Computed values

rev-vdW-DF2 run on titanium adatom on free-standing single-layer 1T-ZrSe2 (remark: such values missed their lab check) finished: (0/-) charge transition level above the VBM = 0.48 eV, (0/-) charge transition level below the CBM = -0.03 eV, (0/-1) transition level referenced to vacuum = -5.28 eV, (-/2-) charge transition level above the VBM = 0.73 eV, (-/2-) charge transition level below the CBM = -0.27 eV, (-1/-2) transition level referenced to vacuum = -5.03 eV
transition-state theory on optB88-vdW//r²SCAN+rVV10 run on hydroxylated ZrO2(-111) in the monoclinic phase, with 4.5 bridging OH/nm², methoxo(methyl)bis(methylcyclopentadienyl)hafnium adsorbed, surface cell area 1.33 nm² (remark: not checked against measurements; includes a rearrangement of the surface) finished: Arrhenius desorption activation energy of the intact molecule at 250 °C = 1.48 eV, log10 of the rate constant for non-dissociative desorption in s⁻¹ at 150 °C = 4.0, log10 of the rate constant for non-dissociative desorption in s⁻¹ at 250 °C = 7.3, log10 of the rate constant for non-dissociative desorption in s⁻¹ at 350 °C = 9.6, log10 of the rate constant for non-dissociative desorption in s⁻¹ at 450 °C = 11.2
r²SCAN ΔSCF on r²SCAN+rVV10 geometries run on uncovered (0001) face of ruthenium, surface Ru atom (bonded to 9 Ru, and to 2 C of the adsorbate; level with the adsorbate-free surface's top heavy atom; one of 2 alike) beside the adsorbed product of the step aniline → NHPh* + H* (aniline dissociates at a bond to H), surface coverage 0.99 nm⁻² (remark: its lab check passed, but had no case like this; the product may have lower forms) finished: binding energy Eb of the ruthenium 3d5/2 level with respect to the Fermi energy after calibration to one experimental line = 279.71 eV, Ru 3d5/2 CLS relative to the substrate component = -0.28 eV, Ru 3d5/2 CLS in the initial-state approximation, relative to the substrate peak = -0.27 eV, final-state contribution to the Ru 3d5/2 core-level shift relative to the substrate peak = -0.01 eV
r²SCAN run on amorphous InGaZnO4 (cooled at 270 K/ps), In atom (bonded to 6 O; 2.87 Å from the defect) at interstitial H (charge -1; as a hydroxyl; nearest metals Zn at 2.5 Å, Ga at 2.8 Å, In at 2.9 Å, Zn at 3.0 Å and Ga at 3.1 Å) (remark: not checked against measurements; a learned potential made the glass; metals trap two of the electrons, and in HSE06 such forms are almost never as stable as charge +1; includes a lasting rearrangement of the glass; without the cell's charged background, about 0.2 eV higher per unit of positive charge; with the core hole its sign may differ) finished: initial-state In 1s core-level binding energy shift relative to the In average in the defect-free film = -0.27 eV, In 1s binding energy shift in the initial-state approximation, relative to the same atom without the defect = -0.26 eV
PBE0-D3(BJ)//ωB97X-D3(BJ) run on gas-phase oxidative addition MoCp2 + SiH2Cl2 → MoH(SiHCl2)Cp2 (remark: the same calculation in ωB97M-V missed its lab check on transition metals' reaction enthalpies) finished: 298 K reaction enthalpy = -186.5 kJ/mol
rev-vdW-DF2 run on CH3NCH adsorbed on Al/Ni-terminated NiAl(110) (remark: this method missed its lab check) finished: formation energy E_f with respect to gaseous CH4, NH3 and H2 = 2.13 eV
r²SCAN+rVV10 run on m-HfO2 (110) slab in vacuum (P21/c, 10 cation layers), pristine surface (remark: the same calculation in HSE06 missed its lab check; the k-mesh can miss a band edge) finished: IE from the bulk valence band edge (two-face mean) = 6.21 eV
r²SCAN+rVV10 run on α-AlF3(01-12) plus one AlF3 unit, reaction AlBr2* + F* → AlFBr2(g) at the added Al atom (originally bonded to 5 F), 1.92 nm² supercell (remark: not checked against measurements; a state may be metastable) finished: etch product desorption energy = 3.11 eV
r²SCAN+rVV10//rev-vdW-DF2 run on Mo(CH3C(CH2)(CH3)N) adsorbed on Mo(111) (remark: the same calculation in rev-vdW-DF2 missed its lab check) finished: ΔE_form (ref. Mo(s), CH4(g), NH3(g), H2(g)) = 2.02 eV
ωB97X-D3(BJ) run on gaseous SiOF2, name: difluorooxosilicon finished: ω_harm (mode 1 of 6, numbered by increasing wavenumber) = 340 cm^-1, ω_harm (mode 2 of 6, numbered by increasing wavenumber) = 350 cm^-1, ω_harm (mode 3 of 6, numbered by increasing wavenumber) = 374 cm^-1, ω_harm (mode 4 of 6, numbered by increasing wavenumber) = 840 cm^-1, ω_harm (mode 5 of 6, numbered by increasing wavenumber) = 1001 cm^-1, ω_harm (mode 6 of 6, numbered by increasing wavenumber) = 1351 cm^-1
r²SCAN run on NbC (space group Fm-3m), H trapped at a vacancy of Nb, H next to 1 C, including the vacancy's formation, H taken from H2 gas, removed Nb referred to the pure element (remark: not checked against measurements; the defect's cell may have distorted, which slightly raises its energy) finished: energy of solution ΔE_sol (ZPE not included) = 4.55 eV, solution energy E_sol including zero-point energy = 4.66 eV
r²SCAN+rVV10 run on a-SiO2 surface with OH coverage of 4.1 nm⁻², etch step (*O)2SiF2 + CF2(g) → (*O)SiF2-CF2-*O (CF2 inserting into the Si-O back bond; once the site has reacted with 1 HF), 1.45 nm² cell, site where one silicon atom initially has bonds of 1.57 and 1.58 Å to fluorine and 1.59 and 1.61 Å to oxygen and loses the 1.61 Å bond (remark: not checked against measurements; one patch of a glass that a learned potential made; one site of one small amorphous model; the surface is metastable, as it has a lower form) finished: energy change on adsorption of the intact reactant (negative if bound) = -0.39 eV, energy of the product state with respect to the non-interacting reactants = -0.99 eV, reaction energy from separated reactants to product at the most favorable site found = -1.08 eV